Computed values

| compound | method | result |
|---|---|---|
| Er₅Ga₃/Ge(001) | r²SCAN | interfacial energy σ -1.51 J m⁻² |
| Cmcm ZrSi(010) on Pm-3m FeCo(110) | r2SCAN+rVV10 | work of separation 3.86 J m⁻²; minimum distance across the interface d_min 2.25 Å; contact potential -0.46 eV |